Calculated properties

* Si–Ge bond oxidation in Si(OH)<sub>3</sub>-GeH<sub>3</sub> (SiGe cluster model) by aqueous H<sub>2</sub>SO<sub>5</sub>, 3 extra waters included explicitly, relative to the preassociated etchant at 1 M, multistep oxidation path: B3LYP-D4/C-PCM (remark: this method missed its lab check; ωB97M-V's barriers for Ge and SiGe are far above those from measured etch rates) Gibbs free energy increase at 25 °C between the two points that define the ωB97M-V barrier 66.6 kJ mol⁻¹
* reaction Ni(tmeda)Cl2* → Ni(tmeda)Cl* + Cl* on Al/Ni-terminated NiAl(110) precovered with 5.5 C2H5 per nm², 1.64 nm² cell, tmeda: tetramethylethylenediamine: RPBE//rev-vdW-DF2 (remark: the layer has a lower arrangement that the search missed; the saddle has no imaginary mode on a rigid slab; the layer rearranges into a higher form than its reference, and a lower one may exist; the search may have missed a lower arrangement of the layer; may be bound too weakly, as this method favours another spin; it binds differently on the clean surface) change in transition-state energy from the clean surface, with both energies relative to the gas 1.35 eV
* amorphous organosilicate dielectric (SiCOH) averaging 0.33 methyl groups per silicon atom (simulated as Si<sub>30</sub>C<sub>10</sub>O<sub>55</sub>H<sub>30</sub>), reaction Si-CH3 + CH3OH → Si-OCH3 + CH4 of one molecule with one Si-CH3 bond, for one 1.83 Å Si–C bond selected for low transition-state energy, attacked Si coordinated by 3 O and 1 C, leaving C by 3 H and 1 Si, at 108°, 112° and 113° to the breaking bond: rev-vdW-DF2 on r²SCAN+rVV10 geometries (remark: the same calculation in r2SCAN+rVV10 missed its lab check on reaction energies; the glass is a bond-switching model) reaction energy (relative to the gas-phase molecule and pristine glass, by-product in the gas phase, negative if exothermic) -1.20 eV
* amorphous HfAl2O5, reaction Al-O + H2 → Al-H + H-O of one molecule with one Al-O bond, at one 1.79 Å bond picked as typical, with the attacked Al bonded to 4 O, and the leaving O to 1 Al and 2 Hf at angles of 120° and 128° to the bond, in the product: r²SCAN+rVV10 (remark: a learned potential made the glass; other bonds change too; the attacked bond doesn't fully break) attacked-Al Bader charge 2.48 e, net Bader charge on the departing O -1.41 e, atoms-in-molecules (AIM) net charge of the molecule's attacking hydrogen -0.76 e, partial charge (Bader) on the transferred H 0.64 e
* gaseous WSCl4, name: tetrachlorosulfidotungsten: binary-encounter-Bethe (BEB) theory on G0W0 levels//ωB97X-D3(BJ) (remark: not checked against measurements) total electron-impact ionization cross section at 12 eV 0.471 Å², total electron-impact ionization cross section at 15 eV 3.36 Å², total electron-impact ionization cross section at 20 eV 9.02 Å², total electron-impact ionization cross section at 30 eV 16.1 Å², total electron-impact ionization cross section at 50 eV 21.4 Å², total electron-impact ionization cross section at 70 eV 22.1 Å²
* β-Si3N4(0001) with 6.0 NH2 and 6.0 NH per nm², band of the antisymmetric N-H stretch of weakly hydrogen-bonded NH2 bonded to Si (one mode per cell) at the reacting site before the step N-H* + B2H6 → N-B2H5* + H2, 1.5 nm² cell: rev-vdW-DF2 average length of the bonds undergoing the stretching vibration 1.021 Å
* amorphous InGaO_x (In/Ga = 3/1), In atom (with a share of the trapped electrons; neighbours O at 2.07, 2.13, 2.15 and 2.45 Å; nearest metal In at 2.91 Å; 2.76 Å from the defect) at interstitial H (charge -1; as a hydroxyl; nearest metals Ga at 2.7 Å, Ga at 2.7 Å, In at 2.8 Å, In at 2.8 Å and Ga at 3.2 Å): HSE06 ΔSCF on r²SCAN geometries (remark: not checked against measurements; a learned potential made the glass; metals trap two of the electrons, and in HSE06 such forms are almost never as stable as charge +1; includes a lasting rearrangement of the glass; without the cell's charged background, about 0.2 eV higher per unit of positive charge) ΔE<sub>B</sub>(In 3d) with respect to the pristine-film In average -0.30 eV
* AlRu (Pm-3m), Ti_Al-C_i pair, CsCl structure type, 108-site supercell model, r = 4.52 Å, 1 common host neighbor, C next to 2 Al and 4 Ru: DFT-r2SCAN relaxation volume change ΔV<sub>rel</sub> on pairing 0.1 Å³, greatest distance moved by a host atom 0.44 Å, Ti Bader charge 1.46 e, minimum Ti-Ru distance 2.58 Å, Ti off-site displacement 0.02 Å, C Bader charge -1.53 e
* SiO<sub>2</sub> (P4<sub>2</sub>/mnm), rutile-type, [100] uniaxial tension, all other stress components relaxed: DFT-r2SCAN interatomic distance of the most elongated Si-O neighbor pair at 0% strain in tension 1.813 Å, interatomic distance of the most elongated Si-O neighbor pair at 1% strain in tension 1.821 Å, interatomic distance of the most elongated Si-O neighbor pair at 2.5% strain in tension 1.834 Å, interatomic distance of the most elongated Si-O neighbor pair at 5% strain in tension 1.862 Å, interatomic distance of the most elongated Si-O neighbor pair at 7.5% strain in tension 1.893 Å, interatomic distance of the most elongated Si-O neighbor pair at 10% strain in tension 1.930 Å
* elementary step RhCl(PF₃)₂* → Rh(PF₃)₂* + Cl* on CO-covered Rh(211) with 7.3 preadsorbed CO per nm², 1.78 nm² cell: RPBE//rev-vdW-DF2 (remark: it may split as it lands) activation barrier relative to the adsorbed reactant 0.04 eV
* substitutional Sn on an Ga site near the amorphous HfO<sub>2</sub>/amorphous InGa<sub>3</sub>Zn<sub>2</sub>O<sub>8</sub> interface, 1.2 Å from interface 1 on the amorphous InGa<sub>3</sub>Zn<sub>2</sub>O<sub>8</sub> side: TASK (remark: one site in one model; a metastable level in HSE06; the glass itself may hold the carrier; includes a wider rearrangement of the stack; the same calculation in HSE06 missed its lab check) 0/-1 trap level above the valence band edge of amorphous InGa<sub>3</sub>Zn<sub>2</sub>O<sub>8</sub> 2.16 eV
* short-circuited RuAl(110)/Hf<sub>0.5</sub>Zr<sub>0.5</sub>O<sub>2</sub>(001)/RuAl(110) capacitor with a ferroelectric Pca2_1 film, 8 cation planes thick, ordered alloy, CsCl-type RuAl strained to fit the film, abrupt single-domain model, polarization counted from cubic fluorite, with 1 O removed for each outermost cation at its top interface, polarized toward the top interface: HSE06 band edges on the r²SCAN+rVV10 line-up (remark: this method missed its lab check) electron injection barrier at the electrode from which the polarization points away 1.83 eV, electron Schottky barrier height with polarization pointing toward the interface 0.77 eV, φ<sub>Bp</sub> at the interface where P points from the electrode into the film 3.89 eV, E<sub>F</sub> − E<sub>V</sub> at the interface that the polarisation points towards 4.96 eV